DFT results

[HSE06] 9R-barium manganite: computed smallest direct gap = 3.66 eV, crystal density = 6.20 g/cm3, energy relative to competing phases = 9 meV per atom; vs measured: BaMnO3 (β, hexagonal, P63/mmc): density = 6.07 g/cm³ (pycnometry)
[HSE06] AgInSiSe4 (I-4): computed smallest direct gap = 2.47 eV
[r²SCAN] Cu₂HgSiSe₂S₂(100) surface (C2, monoclinic): VBM depth below vacuum = 5.01 eV
[the study of doping limits (r2SCAN, against HSE06's band edges)] Ga₇AlSb₈ (F4̄3m, cubic): E_C − E_F at the n-type doping limit = -0.27 eV, VBM-referenced Fermi energy at the hole-doping limit = -0.77 eV
[r2SCAN+rVV10] AgSbTe2 (P4/mmm): formation energy per atom = -0.04 eV atom⁻¹; vs measured: AgSbTe2 (Fm-3m): formation enthalpy = -44.5 kJ/mol, or -0.115 eV/atom (298 K, EMF)
[r²SCAN] Cd₃O₂S(010) surface (Cc, monoclinic): VBM depth below vacuum = 6.24 eV
[r²SCAN] NbFeSi₂ (Pbam, orthorhombic), dilute-limit Cu incorporation: Cu solution energy E_sol = 0.14 eV, dissolution energy of copper at saturation = 0.36 eV, change in crystal volume on incorporating a single copper impurity = 1.7 Å³, change in heat of solution ΔH_sol on going from the elemental reference to saturation = 0.21 eV
[HSE06, as a correction to r2SCAN+rVV10] CsGdHgTe₃(100) surface (Cmcm, orthorhombic), against: InP (remark: a learned potential puts a cut that couldn't be used 0.06 J/m² lower): HSE06-calculated ionization energy (IE) = 3.92 eV, HSE06 electron affinity = 2.18 eV
[RPBE] Ta₄Fe₃(0001) surface (P6/mmm, hexagonal): O adsorption energy (RPBE) = -1.96 eV, C adsorption energy (RPBE) = 0.60 eV, carbon adsorption energy minus oxygen adsorption energy calculated with the RPBE functional = 2.56 eV
[HSE06 with spin-orbit coupling] gallium antimonide-I: computed bandgap = 0.63 eV; vs measured: band gap = 0.73 eV (zinc blende, 300 K, direct)
[r2SCAN+rVV10] Sc₆Pt₅ (I4/mmm, tetragonal) (remark: the magnetic order is undecided): largest local moment = 0.37 μB, J_s = 0.00 T, absolute value of the spin polarization at E_F = 0.00 %, energetic preference for ferromagnetism over the lowest-lying alternative ordering = -2 meV per magnetic atom
[band alignment in G0W0 (on r2SCAN's bands)] yttrium indium oxide(112̄0) surface (P6₃cm, hexagonal): IP (G0W0) = 7.20 eV, electron affinity from one-shot GW = 3.17 eV, G0W0 driving force for photocatalytic hydrogen evolution at pH 7 = 0.85 eV, depth of the G₀W₀ valence band maximum below the water oxidation level at pH 7 = 1.95 eV, limiting overpotential available for splitting neutral water at the most stable facet from one-shot GW = 0.85 eV